{"compound": "ScInTeO6", "space_group": "P312", "method": "HSE06 hybrid DFT", "calculated band gap Eg [eV]": 4.5}